First-principles data

compound & case & method & d(H–C) for the bond formed by the reaction [angstrom] & Mayer bond order of the H–C bond formed in the reaction \\
\hline
the reactant complex of the gas-phase protolysis Sn(CH3)F3 + HF → SnF4 + CH4 & singlet & ωB97X-D3(BJ) & 3.47 & 0.00 \\
transition state of the gas-phase protolysis Co(EtCp)2 + HI → Co(EtCp)I + EtCpH & doublet path, step 2 of 2; EtCpH: 1-ethylcyclopentadiene & ωB97X-D3(BJ) & 1.10 & 0.86 \\
transition state of the gas-phase protolysis Pt(MeCp)(CH3)Cl2 + HCl → Pt(MeCp)Cl3 + CH4 & spin multiplicity 1, reaction step 2/2 & ωB97X-D3(BJ) & 1.12 & 0.82 \\